- CdHg7Zn2Te10 (space group #1): LDA (remark: doubtful: it includes the strain energy of another functional's geometry) mixing energy relative to Cd4ZnTe5 and Hg4ZnTe5 in the Cm structure 1.167 meV/atom